L12 NiPt3 (Pm-3m) by rev-vdW-DF2 -> formation energy -0.06 eV/atom
Au1 In2 Sb3 (P-3m1) by SCAN (remark: doubtful: it includes the strain energy of another functional's geometry) -> formation energy -0.10 eV/atom
Hf1 O6 Pb2 Ti1 (P4/mmm) by DFT-PBEsol -> formation energy -2.54 eV/atom
Hf3 Se4 Te2 (P-3m1) by DFT (LDA) (remark: doubtful: it includes the strain energy of another functional's geometry) -> formation energy -1.14 eV/atom
Ge2 O6 Ti1 Zr1 (I4mm) by DFT (r2SCAN) -> formation energy -2.39 eV/atom
InGa2Sb3Te9, sheet by MACE-MPA-0 (machine-learned potential) -> formation energy -0.19 eV/atom
Se5 Te4 (P1), P1 order with 22% unlike pairs by DFT-PBEsol -> formation energy 0.02 eV/atom
Au1 S1 Sb1 Se1 (R3m) by DFT-PBEsol -> formation energy -0.05 eV/atom
tetrarooseveltite (BiAsO4) by DFT-PBE -> formation energy -1.13 eV/atom; vs lab value: BiAsO4 (phase not stated): formation enthalpy = -795.21 kJ/mol (298.15 K)
Cu2 Ga1 S4 Y1 (I-4) by DFT-PBEsol -> formation energy -0.91 eV/atom
Ca1 Cd1 O4 Sn2 (Pm) by DFT (LDA) -> formation energy -1.84 eV/atom
C1 Ge1 Pb2 (R3m) by revPBE -> formation energy 0.94 eV/atom
beta-SnSe (Cmcm) by DFT (LDA) -> formation energy -0.47 eV/atom; vs lab value: formation enthalpy = -94.5 kJ/mol (β, 298 K)
Mg3 S8 Zn5 (Pm) by DFT-PBE -> formation energy -0.99 eV/atom
Mo1 W1 (P21/m) by DFT (LDA) -> formation energy 0.00 eV/atom
Pb2 Te3 Zn1 (I-4m2) by PET-MAD-S 1.6 (machine-learned potential) -> formation energy -0.32 eV/atom